Computed values

crystal & symmetry & system & theory & remark & result \\
\hline
Co$_{2}$Cu$_{3}$Ni & P3m1 & - & PET-OMat-S (machine-learned potential) & - & bulk modulus 170 GPa \\
CaLa2HfO6 & P21/c & (010) surface, 9.0 Å film & DFT (PBEsol) & - & calculated band gap 3.28 eV \\
FeHg$_{3}$Se$_{9}$Zn$_{5}$ & P31m & middle dopant–dopant configuration & MS-PBEl & doubtful: it includes the strain energy of another functional's geometry & interaction energy of the pair (negative for attraction) 0.065 eV \\
beta-OPb & - & Ir dopant on a Pb site (IrPb), on 1 of 16 sublattice sites & DFT (PBEsol) & - & net spin moment of the cell 1 μB; largest spin moment on one atom 0.752 μB \\
Sc$_{6}$Te$_{5}$ & C2/m & - & r2SCAN meta-GGA & - & formation energy -1.09 eV/atom \\
ordered Hf$_{0.4}$Zr$_{0.6}$Se$_{2}$ & C2/m & - & r²SCAN+D3(BJ)-ATM & - & formation energy -1.57 eV/atom \\
TlHgInBr3Cl3 & P1 & - & DFT (PBEsol) & - & volume 32.0 Å³/atom \\
RhPoBr & C2/m & sheet, 3 layers & DFT-LDA & - & calculated smallest direct gap 0.635 eV \\